Calculated properties

Q: What does GGA-PBE give for Bi2RuFeO6 (R3) (+1.2% biaxial strain in the (0001) plane) (remark: not the ground state; doubtful)?
A: The spin polarisation near the Fermi level is 32.82 %.

Task: estimate the GGA-PBE result for trigonal HfSiC2 (P3m1) (under +0.75% shear between [1-100] and [0001]).
Answer: lowest optical phonon at the zone centre (negative if imaginary) 29.30 cm⁻¹